First-principles data

| formula | space group | case | expt. | functional | remark | result |
|---|---|---|---|---|---|---|
| NbW₂CN₂ | Cm | - | - | DFT-r2SCAN | - | average DOS within approximately ±0.2 eV of the Fermi level 0.289 states/eV per atom |
| ordered Sn₀.₂₅Si₀.₂₅Ge₀.₅ | Cm | +1% [100] uniaxial strain | - | DFT (LDA) | - | volume per atom 24.1 Å^3/atom |
| SnPbS₂ | P4/nmm | cell parameters taken from SnPbSe₂ | - | PET-OMAD-S (machine-learned potential) | - | minimum optical phonon frequency ω_min at the Γ point (imaginary modes negative) -95.74 cm^-1 |
| ordered Hf₀.₂₅Zr₀.₅Ti₀.₂₅Se₂ | I-42m | - | - | DFT-PBE | - | formation energy from the elements -1.02 eV/atom |
| ordered Mg₀.₁₂₅Zn₀.₈₇₅O | P3m1 | (0001) biaxial strain, ε∥ = -3%, ε⊥ = 0 | - | PET-OMAD-S (machine-learned potential) | - | energy relative to the unstrained structure 22.30 meV/atom; average in-plane normal stress (+ tensile, − compressive) -10.68 GPa |
| TaHfCN | Pmm2 | - | - | MACE-MPA-0 (machine-learned potential) | - | volume per atom 11.8 Å^3/atom |
| cubic perovskite caesium lead triiodide | - | under 2 GPa pressure | - | DFT-PBE | without LO-TO splitting | ω_max(Γ) 102 cm^-1 |
| rock-salt mercury(II) sulfide | Fm-3m | under 6 GPa pressure | HgS (red, P3121) at ambient pressure: density = 8.09 g/cm³ (298 K) | DFT-PBE | - | cell length a 5.440 angstrom; ρ 9.600 g/cm^3; nearest-neighbor distance averaged over all atoms 2.720 angstrom; d_min(Hg–first shell) 2.720 angstrom; maximum first-shell Hg–neighbour separation r_max 2.720 angstrom; relative volume change -7.145 % |
| ordered W₀.₅Mo₀.₅B₂ | P-3m1 | - | - | DFT-PBE | - | average DOS within approximately ±0.4 eV of the Fermi level 0.286 states/eV per atom |
| PdCo₂Ni | P2₁/m | - | - | DFT-PBEsol | - | average DOS within approximately ±0.2 eV of the Fermi level 0.972 states/eV per atom; spin polarization around the Fermi energy -68.20 %; max. atomic spin moment ms 1.746 Bohr magnetons |
| GeSi2C2 | R3m | - | - | DFT (LDA) | - | formation energy from the elements 0.57 eV/atom |
| NiTe2 | P-3m1 | on the lattice of PdTe2 | - | DFT-PBEsol | - | nearest-neighbor distance averaged over all atoms 2.637 angstrom; ⟨d⟩ from the Ni site to its 6 NNs 2.637 angstrom |
| ordered In₀.₅Ga₀.₃₇₅Al₀.₁₂₅N | P3m1 | - | - | vdW-DF-cx | doubtful: it includes the strain energy of another functional's geometry | formation energy from the elements -0.49 eV/atom |
| WPI | P-6m2 | - | - | rev-vdW-DF2 | - | average DOS within approximately ±0.2 eV of the Fermi level 0.652 states/eV per atom |
| ordered PtPdGe₀.₅Si₁.₅ | Pm | - | - | DFT-PBEsol | - | ρ 10.47 g/cm^3; nearest-neighbor distance averaged over all atoms 2.430 angstrom; cell length a 5.609 angstrom; unit cell dimension b 3.551 angstrom; c-axis length 6.048 angstrom; conventional-cell β 90.08 deg |
| MgAgAs-type TiPtGe | - | - | - | DFT (LDA) | - | calculated band gap 0.89 eV |